Gold replacing silicon (AuSi) in 3C-SiC (3C polytype, charge -2, spin 1/2, about Cs symmetry, nucleus: C with 3 Si at 1.80 to 1.83 Å and 1 Au at 2.14 Å, 3.47 Å from the atom with the most spin, mean of 2 alike) was studied in HSE06, where its isotropic ¹³C hyperfine coupling a equals 7.73 MHz, its axial ¹³C hyperfine coupling b (A∥ = a + 2b) equals 8.24 MHz, its net spin on the atom (in its Voronoi cell) equals 0.086 electrons, its net s spin on the atom (in its PAW sphere) equals 0.003 electrons and its net p spin on the atom (in its PAW sphere) equals 0.045 electrons. Within r2SCAN on HSE06 geometries, a substitutional lithium atom (LiC) in C in Fd-3m, no. 227 (charge -1, spin 1, about Cs symmetry, nucleus: C with 4 C at 1.53 to 1.55 Å, 4.48 Å from the atom with the most spin, mean of 2 alike) (remark: in a test radical the isotropic part was over 25% off the all-electron value) is found to have an isotropic ¹³C hyperfine coupling a of 8.70 MHz and an axial ¹³C hyperfine coupling b (A∥ = a + 2b) of 1.46 MHz.